DFT results

thermal ALD of NiSi2 on Si-terminated NiSi2(111) from NiCl2, then SiH3Cl, doses: 10 Pa for 2 s then 100 Pa for 10 s, with 5 s purges / a mean-field microkinetic model on r²SCAN+rVV10//rev-vdW-DF2 (worse than guessing on published processes) (remark: this model missed its lab check; growth from the precursor alone may be false; some by-products' volatility is assumed; saturation is unsure, as dense layers rebuild the surface; no growth of NiSi2; that may be false, as this functional puts deposition too far uphill; not yet steady) / net Ni atom uptake per ALD cycle at 100 °C: 0.037 atoms/nm² / net Si atom uptake per ALD cycle at 100 °C: -0.0057 atoms/nm²